First-principles data

With ωB97X-D3(BJ), we obtain for gaseous OsH (name: osmium monohydride) a Hirshfeld partial charge on osmium of 0.06 e, a Hirshfeld partial charge on hydrogen of -0.06 e, a Hirshfeld spin population on the Os atom of 3.00 and a Hirshfeld spin population on the H atom of 0.01.
With ωB97X-D3(BJ), we obtain for gaseous OsO (name: osmium monoxide) (remark: a ground state's spin is unsure; lacks the spin-orbit correction) a Hirshfeld partial charge on osmium of 0.17 e and a Hirshfeld partial charge on oxygen of -0.17 e.
Calculations on gaseous OsO2F⁺ (singlet, cation of: fluorodioxoosmium) with ωB97X-D3(BJ) yield a Hirshfeld partial charge on osmium of 1.07 e, a charge on each oxygen atom by Hirshfeld partitioning of -0.01 e and a Hirshfeld partial charge on fluorine of -0.04 e.
Calculations on gaseous OsI4⁺ (doublet, cation of: osmium tetraiodide) with ωB97X-D3(BJ) (remark: the ion may have a lower form) yield a Hirshfeld partial charge on osmium of 0.17 e, a charge on each iodine atom by Hirshfeld partitioning of 0.21 e, a Hirshfeld spin population on the Os atom of 0.55 and a Hirshfeld spin density on each iodine atom of 0.11.